{"formula": "adsorbed BF3 on bare W(110)", "case": "coverage 0.88 × 10¹⁴ cm⁻², molecular state", "xc": "r2SCAN+rVV10", "net Bader charge on the adsorbate [e]": -0.86, "work function change on adsorption [eV]": 0.04}
{"formula": "reaction GeF(NH2)(g) + e⁻ → Ge(NH2)⁺(g) + F(g) + 2e⁻", "xc": "r2SCAN-D4//ωB97X-D3(BJ)", "remark": "not checked against measurements", "thermochemical threshold energy at 0 K [eV]": 12.47}
{"formula": "the gas-phase ion-pair formation e⁻ + Hf(NMe2)2(NEtMe) → Hf(NMe2)(NEtMe)⁺ (rearranged) + NMe2⁻ + e⁻", "xc": "ωB97M-V//ωB97X-D3(BJ)", "remark": "not checked against measurements", "thermochemical threshold energy at 0 K [eV]": 8.83}
{"formula": "V + La system (two neutral atoms in free space)", "case": "lowest state found, head-on (180° c.m. scattering), c.m. energies", "xc": "scalar-relativistic CCSD(T)", "remark": "not checked against measurements", "distance of closest approach (at 10 eV) [Å]": 1.572, "distance of closest approach (at 30 eV) [Å]": 1.362, "distance of closest approach (at 100 eV) [Å]": 1.095, "distance of closest approach (at 300 eV) [Å]": 0.859, "distance of closest approach (at 1000 eV) [Å]": 0.613, "distance of closest approach (at 3000 eV) [Å]": 0.4387}